Calculated properties

Within RPBE ΔSCF on r2SCAN+rVV10 geometries, a C atom (in C5H7CuO2; bonded to O and 2 C; one of 2 alike) of the adsorbed product of the step Cu(acac)2 → Cu(acac)* + acac* on clean Ru(0001) surface (coverage 0.99 per nm²) (remark: not checked against measurements; the product may have lower forms) is found to have a core-level C 1s binding-energy shift (relative to C bonded to 4 H in gaseous CH4, after adding the adsorbate-free surface's work function) of -0.36 eV.

A C atom (in C13H17HfO; bonded to 3 H and C; 6.1 Å above the adsorbate-free surface's top heavy atom) of the adsorbed product of the step Si-H* + Hf(MeCp)2Me(OMe) → Si-Hf(MeCp)2(OMe)* + CH4 on Si(100)-(2×1), with one H on each dimer atom (coverage 0.85 per nm²) was studied in r2SCAN ΔSCF on r2SCAN+rVV10 geometries (remark: not checked against measurements; the product may have lower forms), where its core-level C 1s binding-energy shift (relative to C bonded to 3 H and C in gaseous Hf(MeCp)2Me(OMe)) equals 0.26 eV, its initial-state part of the C 1s shift (relative to C bonded to 3 H and C in gaseous Hf(MeCp)2Me(OMe)) equals 1.27 eV and its final-state (screening) part of the C 1s shift (relative to C bonded to 3 H and C in gaseous Hf(MeCp)2Me(OMe)) equals -1.01 eV.